Calculated properties

Within HSE06 on r2SCAN geometries, an In atom (with a share of the trapped electrons; neighbours O at 2.14, 2.21, 2.25 and 2.40 Å; nearest metal Ga at 2.89 Å; 1.68 Å from the defect) at an O vacancy (charge 0; the missing O was bonded to 2 In and 1 Ga; nearest metals Ga at 1.6 Å, In at 1.7 Å, In at 2.2 Å, Zn at 3.8 Å and In at 3.9 Å) in In-Ga-Zn oxide (amorphous, 2:1:1 metal atomic ratio) (remark: such values missed their lab check, which had only other elements; a learned potential made the glass) is found to have a C_Q(¹¹⁵In) of -312 MHz and a ηQ of 0.06.

Within PBEsol on HSE06 geometries, magnesium substituting for silicon paired with a vacancy on the carbon sublattice (MgSi–VC) in 4H-SiC in #186 (4H polytype, charge -1, spin 1/2, on the hexagonal site of C and the quasi-cubic site of Si, about Cs symmetry, nucleus: Mg with 3 C at 2.09 to 2.12 Å, part of the defect, 3.0 Å from the atom with the most spin) is found to have a ²⁵Mg nuclear quadrupole coupling constant of 16.2 MHz and a net spin within the atom's Voronoi cell of 0.032 electrons.

Within r2SCAN+rVV10, the reaction Ga-O + HF → Ga-F + H-O of one molecule with one Ga-O bond in a-InGaZnO4 (at one 1.89 Å bond picked for a low product, with the attacked Ga bonded to 5 O, and the leaving O to 2 Ga and 1 Zn at angles of 96° and 149° to the bond, before the molecule comes) (remark: a learned potential made the glass) is found to have a Bader atomic charge Q of the attacked gallium centre of 1.93 e and a Bader effective charge of the departing O atom of -1.28 e.

Within r2SCAN, oxygen substituting for arsenic (OAs) in cubic GaAs (charge -1, O relaxed off the site) is found to have a length of each of the 2 shortest O–Ga contacts, counting neighbors of O and of its unrelaxed position of 1.94 Å, an interatomic distance from O to its 3rd nearest Ga among the neighbours of O and of its original site of 2.03 Å and an O–Ga distance (4th nearest Ga among the neighbors of O and of its original site) of 3.14 Å.

Within ωB97M-V//ωB97X-D3(BJ), Ni(CO)4⁻(g) → Ni(CO)3⁻(g) + CO(g) (remark: not checked against measurements; the double hybrid and the other functionals disagree; the ion is at best metastable) is found to have a ΔE of dissociation at 0 K of 0.01 eV.

Within detailed balance with unit sticking on r2SCAN+rVV10//rev-vdW-DF2, CH4 adsorbed on Al/Ni-terminated NiAl(110) (remark: the same calculation in rev-vdW-DF2 missed its lab check on binding energies) is found to have a log10 of the desorption rate constant in s⁻¹ at 200 °C of 11.6, a log10 of the desorption rate constant in s⁻¹ at 300 °C of 11.6 and a log10 of the desorption rate constant in s⁻¹ at 400 °C of 11.6.

Cl substituting for Si at the coincidence interface between O-terminated α-quartz SiO2(0001) and B20 CoSi(001) (one solute atom per 1.54 nm², matched at 8:7 surface cells, rotated by 0°, SiO2 strained by 2.9% and 1.8%) was studied in r2SCAN (remark: not checked against measurements; an idealized interface, with no sites tried inside the SiO2; the partner has distorted; the host has moments that may be an artifact; the interface was relaxed in a higher electronic state; the solute relaxes over 1 Å off that site), where its energy change on moving the solute from a substitutional site in bulk CoSi to the most stable segregation site equals -5.07 eV.

Within r2SCAN, a Ga atom (neighbours O at 1.86, 1.88, 2.05 and 2.15 Å; H at 1.64 Å; nearest metal Ga at 3.07 Å; 1.64 Å from the defect) at an O vacancy holding one H (charge +1; as H on metal; the missing O was bonded to 3 Ga; nearest metals Ga at 1.8 Å, Ga at 1.8 Å, Ga at 2.6 Å, Ga at 3.1 Å and Ga at 3.4 Å) in amorphous Ga2O3 (remark: such values missed their lab check; a learned potential made the glass) is found to have a ⁷¹Ga quadrupole coupling constant (C_Q) of 15.0 MHz and a ηQ of 0.89.

Within PBEsol on r2SCAN geometries, an interstitial titanium atom (Ti_i) in Hf1 N1 in #225 (remark: not checked against measurements) is found to have a solution energy of Ti relative to bulk Ti of 9.15 eV.

a two-atom system of uncharged N and Mn in free space (lowest electronic state found, spin-unrestricted) was studied in scalar-relativistic r2SCAN, where its expectation value of the S² operator with the atoms 0.9 Å apart equals 2.00, its expectation value of the S² operator with the atoms 1 Å apart equals 2.00, its expectation value of the S² operator with the atoms 1.1 Å apart equals 2.01, its expectation value of the S² operator with the atoms 1.2 Å apart equals 2.01, its expectation value of the S² operator with the atoms 1.3 Å apart equals 2.02 and its expectation value of the S² operator with the atoms 1.4 Å apart equals 6.12.

A surface O atom (bonded to 3 Mo, and to Si of the adsorbate; 0.3 Å above the adsorbate-free surface's top heavy atom) beside reacted SiH3(NMe2) (split into C2H8NSi (on Mo and O) and H (on Mo)) on Mo(110) slab with a p(2×1) array of O adatoms in threefold-coordinated hollows (½ monolayer) (coverage 0.89 per nm²) was studied in RPBE ΔSCF on r2SCAN+rVV10 geometries (remark: its lab check passed, but had no case like this; other products may be lower), where its binding energy Eb of the oxygen 1s level with respect to the Fermi energy after calibration to one experimental line equals 531.74 eV.

Within PBEsol ΔSCF on r2SCAN+rVV10 geometries, a C atom (bonded to 3 H and C) of intact adsorbed EtOH on Ru(0001)-(2×2) with 0.25 ML of O in hcp sites (coverage 0.99 per nm²) (remark: not checked against measurements; the hole is probably overscreened in this small cell) is found to have a core-level C 1s binding-energy shift (relative to C bonded to 3 H and C in gaseous EtOH, after adding the adsorbate-free surface's work function) of -0.49 eV.

The reaction Si-Si + H2O → Si-OH + H-Si of one molecule with one Si-Si bond in hydrogenated amorphous silicon (a-Si:H) containing 10% hydrogen (H12Si108 supercell) (at one 2.43 Å bond picked for a low transition state and for a low product, with the attacked Si bonded to 4 Si, and the leaving Si to 4 Si at angles of 62°, 91° and 119° to the bond) was studied in r2SCAN+rVV10 (remark: not checked against measurements; a learned potential made the glass; some cells of the glass have a lower form), where its pre-reaction complex (PRC) formation energy from the free gas molecule and the empty glass host equals 0.14 eV.

Within r2SCAN+rVV10, the reaction O-H* + O-SiH2(NHtBu)* → (O)2SiH2* + tBuNH2 (later ligand exchange; following O-H* + SiH2(NHtBu)2 → O-SiH2(NHtBu)* + tBuNH2; the grafted Si is bonded to one O of the surface) on hydroxylated α-Al2O3(0001), with 15.3 bridging OH per nm² (1.37 nm² cell) is found to have a ΔZPE‡ of -0.09 eV.

A C atom (bonded to O and Co; one of 3 alike) of gaseous tricarbonyl(nitrosyl)cobalt (Co(CO)3(NO)) (isolated molecule) was studied in PBEsol ΔSCF on r2SCAN+rVV10 geometries, where its EB(C 1s) (E_vac = 0, calibrated to one experimental line) equals 293.85 eV and its C 1s chemical shift referenced to the carbon atom bonded to 4 H in the free CH4 molecule equals 3.01 eV.

An N atom (in C12H31MoN4; bonded to C and Mo; accepting an H bond from O; one of 2 alike) of reacted Mo(NtBu)2(NMe2)2 (turned into C12H31MoN4 (with H from the slab, on O)) on amorphous SiO2 with 4.1 OH groups/nm² (coverage 0.34 per nm²) was studied in HSE06 ΔSCF on r2SCAN+rVV10 geometries (remark: its lab check passed, but had no case like this; one small patch, and a learned potential made the glass; the surface is metastable, as it has a lower form; other products may be lower), where its N 1s binding energy (referenced to the vacuum level of the adsorbate-free surface, calibrated to one measured line) equals 402.38 eV.

N replacing O, plus added F, near the interface of an amorphous Al2O3 layer on amorphous InGaZnO4 (6.5 Å into the amorphous InGaZnO4 from interface 1) was studied in HSE06 (remark: one site in one model; its depth differs with its charge; this method missed its lab check), where its isotropic hyperfine coupling constant A_iso of the 14N nucleus with the most spin density, charge state +3 equals 44.3 MHz.

Within PBEsol on r2SCAN geometries, the recoil ejection of Cl from the surface of initially bare Cu(110), then modified (added Cl: 2.8 per nm²) (kick along the outward normal to the Cl atom, which has 2 Cl-Cu bonds to the surface and is outermost, 0.72 nm² cell at 0 K) (remark: the same calculation in r2SCAN missed its lab check on differences between elements' cohesive energies) is found to have a neutral Cl removal energy at frozen geometry of 3.91 eV.

A Ga atom (bonded to 5 O; to 4 O without the defect; 2.59 Å from the defect) at interstitial H (charge -1; as a hydroxyl; nearest metals Ga at 2.3 Å, In at 2.4 Å, Ga at 2.6 Å, Zn at 2.6 Å and In at 2.6 Å) in In-Ga-Zn oxide (amorphous, 1:2:1 metal atomic ratio) was studied in r2SCAN (remark: not checked against measurements; a learned potential made the glass; metals trap two of the electrons, and in HSE06 such forms are almost never as stable as charge +1; includes a lasting rearrangement of the glass; without the cell's charged background, about 0.2 eV higher per unit of positive charge; with the core hole its sign may differ), where its initial-state contribution to the Ga 1s binding energy shift from the average over Ga atoms in the defect-free film equals 0.12 eV and its initial-state Ga 1s core-level binding energy shift relative to the same atom in the defect-free structure equals 0.12 eV.

An O atom (bonded to 1 Ga and 3 Zn; 2.52 Å from the defect) at interstitial H (charge -1; as a hydroxyl; nearest metals Zn at 2.4 Å, Zn at 2.4 Å, Zn at 2.4 Å, Ga at 2.9 Å and Zn at 2.9 Å) in gallium zinc oxide (amorphous, 1 Ga per 5 Zn) was studied in LAK on r2SCAN geometries (remark: such values missed their lab check; a learned potential made the glass; metals trap two of the electrons, and in HSE06 such forms are almost never as stable as charge +1), where its oxygen-17 quadrupolar coupling C_Q equals 2.93 MHz.

Within scalar-relativistic r2SCAN, a two-atom system of uncharged Te and La in free space (lowest electronic state found, head-on collision, by centre-of-mass energy) (remark: not checked against measurements) is found to have a distance of closest approach at 300 eV of 1.022 Å, a distance of closest approach at 1000 eV of 0.746 Å and a distance of closest approach at 3000 eV of 0.537 Å.

Within RPBE + defect scattering theory, substitutional osmium (OsTa) in Ta in #229 is found to have a specific residual resistivity (dilute limit) of 1.75 μΩ cm per at.%.

thermal atomic layer deposition of Rh on Rh(111) using [RhCl(CO)2]2 and H2O2 (doses: 10 Pa for 2 s then 100 Pa for 10 s, with 5 s purges) was studied in a mean-field microkinetic model on rev-vdW-DF2 (worse than guessing on published processes) (remark: this model missed its lab check; the model has no sink for the precursor's carbon, so any that stays limits growth; self-limited growth), where its net areal density of Rh atoms added per cycle at 200 °C equals 4.7 atoms/nm².

the reaction of adsorbed N,N'-dimethylacetamidinate with adsorbed NH3 to give adsorbed N,N'-dimethylacetamidine and adsorbed NH2 on Ni(111) (HMe-amd: N,N'-dimethylacetamidine, Me-amd: N,N'-dimethylacetamidinate) was studied in r2SCAN+rVV10//rev-vdW-DF2 (remark: the same calculation in rev-vdW-DF2 missed its lab check), where its activation energy relative to the separately adsorbed reactants equals 0.98 eV.

Within rev-vdW-DF2, the Al-terminated Al3Ta(110) slab with N substituted at one Al site 1.1 Å below the surface (N relaxes off the site) (remark: metastable, as a structure with a displaced host atom lies lower) is found to have a N height above the topmost atoms of the clean surface of -2.56 Å, an off-centre displacement of the nitrogen atom of 2.06 Å, a shortest N–Al distance of 2.00 Å, a shortest N–Ta distance of 2.02 Å, a Bader charge on N of -2.08 e and a Δr_max (host atoms) of 0.42 Å.

F on O's site in cubic Y2O3 in Ia-3 (charge 0, spin 1/2, about C1 symmetry, nucleus: F with 4 Y at 2.33 to 2.60 Å, part of the defect, 2.6 Å from the atom with the most spin) was studied in DD-PBE0 on HSE06 geometries (remark: this charge is never the stable one), where its ¹⁹F isotropic hyperfine interaction A_iso equals 73.6 MHz, its anisotropic ¹⁹F hyperfine constant b (A∥ = a + 2b) equals 5.17 MHz and its net spin within the atom's Voronoi cell equals 0.008 electrons.

Within r2SCAN, the Σ13 (431)[-111] symmetric tilt grain boundary in fcc Au (remark: this method missed its lab check) is found to have a GB energy of 0.41 J/m^2 and a ΔV/A of 0.32 Å.

The etch step (*Si)3Si• + CHF3(g) → (*Si)3SiF + CHF2(g) (the dangling bond taking F from CHF3) on Si(111), with one F on each top Si atom (1.15 nm² cell) was studied in rev-vdW-DF2//r2SCAN+rVV10 (remark: r2SCAN+rVV10 missed its lab check on barriers; semilocal DFT tends to lower or remove radicals' barriers), where its activation energy Ea, referenced to the adsorbed state equals 0.71 eV, its transition-state energy vs. reactants at infinite separation equals 0.53 eV, its reverse activation energy from an intermediate equals 0.88 eV and its overall activation energy with desorption included, taken as the largest climb from any state to a later one equals 0.71 eV.

the reaction [Ru(C6H6O7)(H2O)4]⁺ ⇌ [Ru(C6H5O7)(H2O)3] + H2O + H⁺ in aqueous solution (ligand, in any protonation state: citrate) was studied in ωB97M-V/C-PCM//B3LYP-D4 with no outer waters and a literature proton hydration energy (remark: the same calculation in ωB97M-V/SMD missed its lab check), where its ionisation constant pKa at 25 °C equals -5.8.

Within transition-state theory on rev-vdW-DF2//r2SCAN+rVV10, the reaction Sc (adatom) + Ga (top layer) → Sc (top layer) + Ga (adatom) (an adatom's exchange into the top layer) on clean GaN(10-10) surface (1.32 nm² cell) (remark: not checked against measurements) is found to have a log10[k(700 °C)/s⁻¹] of 10.7, a log10[k(900 °C)/s⁻¹] of 11.1 and a log10[k(1100 °C)/s⁻¹] of 11.3.

the N adatom layer on the NiSi (010) facet with mixed nickel/silicon termination (axis convention b < a < c) (1.16 nm² cell) was studied in rev-vdW-DF2 (remark: the surface itself rearranges; the program warned about an electronic state), where its work function at a coverage of 15.6 per nm² equals 5.74 eV and its average net Bader charge on each adsorbate at 15.6 nm^-2 equals -1.82 e.

An O atom (bonded to 2 In and 1 Zn; 3.26 Å from the defect) at an O vacancy (charge +2; the missing O was bonded to 1 In, 1 Ga and 1 Zn; nearest metals Zn at 2.1 Å, Ga at 2.4 Å, In at 2.5 Å, In at 3.0 Å and Zn at 3.0 Å) in In-Ga-Zn oxide (amorphous, 4:2:3 metal atomic ratio) was studied in r2SCAN (remark: such values missed their lab check; a learned potential made the glass), where its oxygen-17 quadrupolar coupling C_Q equals 5.71 MHz and its ηQ equals 0.40.